First-principles data

Ti2NiSn [Ama2], (100) surface plane, 6.8 Å slab | PW91 (remark: doubtful) | density of states at the Fermi level 1.245 states/eV per atom
TaNbC2 [P-6m2], (11-20) surface plane, 6.1 Å slab | RPBE | vacuum work function 3.3 eV